Computed values

With GW (G0W0@r2SCAN), we obtain for LaCuO3 [Ama2] a theoretical smallest direct band-gap energy E_g,dir of 2.38 eV, a quasiparticle weight at the valence band maximum of 0.69, a spectral weight of the quasiparticle peak at the CBM of 0.69, a theoretical SOC-corrected band gap of 2.17 eV and a theoretical lowest direct energy gap with spin–orbit effects of 2.36 eV.
With HSE06, we obtain for tetragonal AgGaS2(101) with a tetragonal ZnSiAs2(101) overlayer (remark: this method missed its lab check) an electron barrier from AgGaS2 into ZnSiAs2 of 0.13 eV.
With r2SCAN, we obtain for Ba3CaIrO6 [R-3c] an EFG V_zz (Ir) of -28.2 ×10²¹ V/m², an asymmetry parameter of the electric field gradient at Ir of 0.12, an absolute value of the nuclear quadrupole coupling constant of iridium of 556 MHz and a highest nuclear quadrupole resonance frequency of iridium of 279 MHz.
Calculations on 193Ir Mössbauer spectroscopy of IrSc3Si2Y3 [P-62m] with r2SCAN yield an iridium quadrupole splitting Δ of 0.71 mm/s, an EFG V_zz (Ir) of 4.61 ×10²¹ V/m² and an asymmetry parameter of the electric field gradient at Ir of 0.00.
With r2SCAN+rVV10, we obtain for AuBa2Bi4Pt3 [P-4m2] an absolute value of the nuclear quadrupole coupling constant of gold of 59.7 MHz and a highest nuclear quadrupole resonance frequency of gold of 29.8 MHz.
Calculations on AuNSc3 [R-3c] with r2SCAN yield an EFG V_zz (Au) of -13.3 ×10²¹ V/m² and an asymmetry parameter of the electric field gradient at Au of 0.00.
Calculations on B3Cd4GdO10 [Cm] with r2SCAN + SOC yield a magnetocrystalline anisotropy K of 0.096 MJ/m³ and a magnetocrystalline anisotropy (MCA) of 0.13 meV per magnetic atom.
With r2SCAN + SOC, we obtain for MnRuSn4 [I4/mcm] a Mn orbital magnetic moment (spin quantization axis along c) of 0.006 Bohr magnetons and a μ_orb of Mn (spins ∥ a) of 0.029 Bohr magnetons.